DFT results

* gaseous NbO(OH)⁻, quartet, anion of: hydroxooxoniobium: ωB97X-D3(BJ) (remark: a ground state's spin is unsure) shortest central atom–ligand distance d(Nb–O) 1.739 Å, maximum centre-to-ligand Nb–O distance 2.017 Å, O–Nb–O interatomic angle 133 degrees
* NbOI2-structured monolayer NbOCl2, at +1% biaxial strain, uniform polarization reversal at fixed lattice, at the transition state: r²SCAN+rVV10 (remark: not checked against measurements) min. Nb-O bond length (Nb CN 6) 1.80 Å, longest Nb–O bond distance at the 6-coordinate Nb site 2.10 Å, min. Nb-Cl bond length (Nb CN 6) 2.44 Å, longest Nb–Cl bond distance at the 6-coordinate Nb site 2.53 Å